Calculated properties

At the ωB97M-V//ωB97X-D3(BJ) level, the gas-phase dissociative electron attachment e⁻ + MnCp(CO)2(PF3) → Mn(CO)2(PF3) + Cp⁻ (remark: not checked against measurements; the double hybrid and the other functionals disagree) shows a thermochemical threshold at 0 K of 2.99 eV.